When the reaction O-H* + Hf(NMe2)4 → O-Hf(NMe2)3* + HNMe2 (Hf(NMe2)4 = tetrakis(dimethylamido)hafnium) at a full inhibitor layer of (dimethylamino)trimethylsilane (bound by SiMe3(NMe2) + H* → SiC3H9* + C2H7N; 2.0 per nm²) on beta-Si₃N₄ (0001) with 6.0 OH and 6.0 NH groups per nm² (1.50 nm² cell) is calculated with HSE06-D3(BJ)//r2SCAN+rVV10 (remark: not checked against measurements; from a constrained structure, not a true saddle; the slab has a lower form), the ΔE‡ relative to the separated reactants is 0.75 eV, the activation energy E_a referenced to the adsorbed state is 1.34 eV and the shift of the transition-state energy by the inhibitor, inhibited less uninhibited surface, each at its best site is 1.75 eV.